{"compound": "beta-NaFeO2-type ZnGeN2", "system": "+0.75% [100] uniaxial strain", "method": "DFT-r2SCAN", "hole effective mass mh* harmonically averaged over directions [m0]": 0.485, "energy relative to the unstrained structure [meV per atom]": 0.480, "stress along the uniaxial loading direction (positive for tension) [GPa]": 2.079}